Computed values

Q: What does transition-state theory on r²SCAN+rVV10 give for the reaction SiMe3(NMe2) → SiMe3* + NMe2* (opening one of the surface's Si-O bonds; SiMe3(NMe2) = (dimethylamino)trimethylsilane) on Cl-covered α-cristobalite SiO2(101) (Cl coverage 4.9 nm⁻²) (1.63 nm² cell, gas at 10 Pa) (remark: this method missed its lab check on sticking probabilities; the product can fall back, so it assumes a further step that takes 1 s; with estimated vibrations)?
A: The log10(net TOF / s⁻¹) at 150 °C, without competing reactions is -41.7, the log10(net TOF / s⁻¹) at 250 °C, without competing reactions is -36.8, the log10(net TOF / s⁻¹) at 350 °C, without competing reactions is -33.5 and the log10(net TOF / s⁻¹) at 450 °C, without competing reactions is -31.1.